Pd4Ba3Sb4 (space group No. 12) by r²SCAN+rVV10 -> nearest neighbours (Pd–Sb) 2.64 Å, nearest neighbours (Ba–Pd) 3.40 Å
IrPTe (space group P213) by DFT-HSE06 -> theoretical band gap 1.55 eV
NpLiCsSe3 (space group No. 63) by r²SCAN+rVV10 -> electron density of states mass 4.6 m_e, effective density of conduction states at 300 K 2.5e+20 per cm³, distance to the next conduction band of its spin 0.04 eV, distance to the conduction bottom of the other spin 0.95 eV, hole mass 2.7 m_e, hole density of states mass 3.4 m_e
AuFeLa4 (space group No. 15) by DFT-r2SCAN -> site moments (Fe) 2.33 μB
Pd6Y2B (space group No. 166) by DFT-r2SCAN -> wavelength (dip in reflectance) 480 nm, reflectance (dip in reflectance) 47 %
SnZrTe3 (space group No. 62) by r²SCAN+rVV10 -> gap slope with pressure -56.2 meV/GPa, theoretical gap slope with log volume 1.25 eV, theoretical least direct gap slope with log volume 1.27 eV, hydrostatic bulk modulus 22.2 GPa
Au7Ca2Ge2 (space group No. 12) by DFT-r2SCAN -> mean Bader charge (Ca) 1.47 e, mean Bader charge (Au) -0.50 e, mean Bader charge (Ge) 0.29 e
RbWCl6 (space group C2/c) by r²SCAN+U+rVV10 -> electron mass (along a) 2.0 m_e, electron mass (along b) 4.8 m_e